Simulation summary

With r2SCAN+U, we obtain for Ac2CuCoO6 (C2/m) a Cu-site μ_spin magnitude (incl. SOC) of 0.84 μ_B, a Co-site μ_spin magnitude (incl. SOC) of 2.75 μ_B and a total spin moment M_spin with spin–orbit coupling (SOC) of 2.00 μB per formula unit. Calculations on Br2Cs2F2Hg (I4/mmm) with r2SCAN + SOC yield a VB spin splitting of 0.00 meV, a valence-band linear Rashba/Dresselhaus spin-splitting coefficient of 0.00 eV Å, a spin-orbit-induced spin splitting in the conduction band of 0.00 meV and a k-linear conduction-band spin-splitting coefficient of 0.00 eV Å. Calculations on C10H17N7O2 (P-1) with r2SCAN+rVV10 yield a m*_DOS (electrons) of 18 m_e, an effective density of states in the conduction band at 300 K of 1.9e+21 cm⁻³, an energy separation to the next conduction band of 0.00 eV, a m_h of 3.6 m_e, a density of states effective mass of holes of 6.5 m_e and a hole effective density of states (Nv) at 300 K of 4.1e+20 cm⁻³. With r2SCAN meta-GGA, we obtain for AuLaSr (Cmcm) a La quadrupolar coupling magnitude of 60.3 MHz and a maximum lanthanum nuclear quadrupole resonance (NQR) frequency of 11.6 MHz. Calculations on NiPd3Ga4 (R3) with r2SCAN meta-GGA yield an average net Bader charge per Ni atom of -0.22 e, an average net Bader charge per Pd atom of -0.58 e and an average net Bader charge per Ga atom of 0.49 e. Calculations on La3N4Y (Pm-3m) with HSE06 hybrid DFT yield a calculated energy gap of 0.6 eV. Calculations on K2Cu2ThSe4 (C2/m) with r2SCAN+rVV10 yield a first-neighbor distance r(Cu–Se) of 2.47 Å, a first-neighbor distance r(Th–Se) of 2.90 Å and a first-neighbor distance r(K–Se) of 3.26 Å. With r2SCAN meta-GGA, we obtain for Ba3In5Pd6 (Immm) an average Bader volume of Ba of 26.3 Å3, an average Bader volume of Pd of 22.2 Å3 and an average Bader volume of In of 24.7 Å3.